Calculated properties

vanadium nitride (VN) (space group No. 187), Bi diffusion via vacancies, replacing nitrogen, with a nitrogen-site vacancy as its partner by optB86b-vdW on r2SCAN geometries (remark: not checked against measurements; a structure wasn't relaxed in its final electronic state; an upper bound; activation energies built on it missed their lab check) => migration barrier in all three dimensions 4.19 eV, E_saddle,max (solute hops) − E_min (solute–vacancy pair) 1.55 eV
RuTi (space group Pm-3m), Fe migration by the vacancy mechanism, on Ti's site, paired with a vacancy of Ti by PBEsol on r2SCAN geometries (remark: not checked against measurements; an upper bound; activation energies built on it missed their lab check) => migration barrier in all three dimensions 2.64 eV, E_saddle,max (solute hops) − E_min (solute–vacancy pair) 2.45 eV
gallium phosphide (GaP), Va_P-mediated As_P diffusion, path: the lowest for long-range travel, charge -1 by HSE06 (remark: not checked against measurements) => migration barrier E_m 2.59 eV
bcc tantalum, Va_Ta-mediated Ag_Ta diffusion, path: the lowest for long-range travel by r2SCAN => migration barrier E_m 1.12 eV
tantalum diboride (TaB2) (space group No. 191), Li diffusion via vacancies, replacing tantalum, with a tantalum-site vacancy as its partner by r2SCAN (remark: not checked against measurements; the ideal crystal is unstable in this method; activation energies built on it missed their lab check) => E_m in the (001) plane 6.17 eV, E_m (3D), upper bound 8.66 eV, E_saddle,max (solute hops) − E_min (solute–vacancy pair) 2.11 eV
pentatitanium trisilicide (Ti5Si3) (space group No. 193), La diffusion via vacancies, replacing titanium, with a titanium-site vacancy as its partner by optB86b-vdW on r2SCAN geometries (remark: not checked against measurements; an upper bound; activation energies built on it missed their lab check) => migration energy along [001] 2.97 eV, E_m (3D), upper bound 4.56 eV, E_saddle,max (solute hops) − E_min (solute–vacancy pair) 0.74 eV
titanium disilicide (TiSi2) (space group No. 63), Fe diffusion via vacancies, Ti-site substitution plus Ti vacancy, a < c < b cell convention by r2SCAN (remark: not checked against measurements; an upper bound; activation energies built on it missed their lab check) => migration energy along [100] 4.25 eV, upper estimate of the hopping barrier for two-dimensional migration within the (010) plane 4.71 eV, E_saddle,max (solute hops) − E_min (solute–vacancy pair) 2.82 eV
molybdenum disilicide (MoSi2) (space group No. 139), Re diffusing interstitially by PBEsol on r2SCAN geometries (remark: not checked against measurements) => E_m in the (001) plane 1.36 eV, migration barrier in all three dimensions 2.09 eV, ΔE (true interstitial − most stable form, on a host atom's site) 0.09 eV, diffusion barrier between interstitial sites, excluding paths that rest on a host atom's site 1.27 eV